* monoclinic Zn6SSeTe4 (Cm, monoclinic): PBEsol shear modulus (Hill average) 17.14 GPa, Young's modulus (Hill average) 44.25 GPa, Poisson's ratio (Hill average) 0.291, longitudinal speed of sound in a polycrystal 3.289 km/s, transverse speed of sound in a polycrystal 1.785 km/s
* Co2Rh3Pt2 (C2/m): PET-OMat-S (machine-learned potential) shear modulus (Hill average) 109.1 GPa, Young's modulus (Hill average) 266.5 GPa, Poisson's ratio (Hill average) 0.222, longitudinal speed of sound in a polycrystal 4.646 km/s, transverse speed of sound in a polycrystal 2.778 km/s, elastic Debye temperature 382.4 K
* monoclinic indium gallium aluminum antimonide In3GaAl2Sb6 (Cm, monoclinic), ordered Cm structure with 67% unlike-atom pairs: PET-MAD-S 1.6 (machine-learned potential) shear modulus (Hill average) 22.84 GPa, Young's modulus (Hill average) 58.67 GPa, highest zone-centre vibration of the computed cell 301.3 cm⁻¹, energy relative to the Pm order 0.702 meV/atom, Poisson's ratio (Hill average) 0.285, Vickers hardness (empirical estimate) 3.448 GPa
* Lu2RuIr (Fm-3m): r2SCAN (remark: doubtful: differences from other cells or methods may come from unequal k-meshes, smearings or other settings) shear modulus (Hill average) 71.81 GPa, Young's modulus (Hill average) 185.7 GPa, elastic constant C11 256.4 GPa, elastic constant C12 96.11 GPa, elastic constant C44 66.74 GPa
* tetragonal platinum palladium arsenide PtPd5As (P4/mmm, tetragonal): MACE-MPA-0 (machine-learned potential) shear modulus (Hill average) 53.37 GPa, Young's modulus (Hill average) 144.1 GPa, elastic constant C11 203.1 GPa, elastic constant C12 129.9 GPa, elastic constant C13 135.9 GPa, elastic constant C33 233.6 GPa
* tetragonal Ti2Ni4CdGa intermetallic (P4/mmm, tetragonal): PET-OMat-S (machine-learned potential) shear modulus (Hill average) 36.60 GPa, Young's modulus (Hill average) 101.1 GPa, elastic constant C11 198.5 GPa, elastic constant C12 106.4 GPa, elastic constant C13 129.2 GPa, elastic constant C33 156.4 GPa
* rhombohedral MoPF6 (R-3, rhombohedral): MACE-MPA-0 (machine-learned potential) (remark: doubtful: it relaxed to a cell whose proportions differ from the given one's by over 8%) shear modulus (Hill average) 24.98 GPa, Young's modulus (Hill average) 61.21 GPa, elastic constant C11 78.74 GPa, elastic constant C12 8.17 GPa, elastic constant C13 25.49 GPa, elastic constant C33 58.49 GPa
* Sr10N4SeS3 (P1): PET-OMAD-S (machine-learned potential) shear modulus (Hill average) 25.45 GPa, Young's modulus (Hill average) 65.16 GPa, Poisson's ratio (Hill average) 0.280, longitudinal speed of sound in a polycrystal 4.494 km/s, transverse speed of sound in a polycrystal 2.484 km/s, elastic Debye temperature 282.7 K
* MnCo4Ni4 (I4/mmm): MACE-MPA-0 (machine-learned potential) shear modulus (Hill average) 93.37 GPa, Young's modulus (Hill average) 238.5 GPa, elastic constant C11 326.9 GPa, elastic constant C12 69.51 GPa, elastic constant C13 138.6 GPa, elastic constant C33 258.1 GPa
* tetragonal NdNb2Al4 intermetallic (I4/mmm, tetragonal): PET-OMat-S (machine-learned potential) shear modulus (Hill average) 68.75 GPa, Young's modulus (Hill average) 168.1 GPa, elastic constant C11 197.2 GPa, elastic constant C12 62.80 GPa, elastic constant C13 54.61 GPa, elastic constant C33 172.5 GPa
* hexagonal strontium lithium arsenide SrLiAs (P6_3/mmc, hexagonal): PET-OMAD-S (machine-learned potential) shear modulus (Hill average) 32.71 GPa, Young's modulus (Hill average) 77.07 GPa, elastic constant C11 92.57 GPa, elastic constant C12 15.77 GPa, elastic constant C13 23.07 GPa, elastic constant C33 56.53 GPa
* tetragonal cesium manganese fluoride Cs2MnF4 (I4/mmm, tetragonal): HSEsol shear modulus (Hill average) 15.99 GPa, Young's modulus (Hill average) 42.07 GPa, largest spin moment on one atom 4.400 μB, Poisson's ratio (Hill average) 0.315, longitudinal speed of sound in a polycrystal 3.470 km/s, transverse speed of sound in a polycrystal 1.802 km/s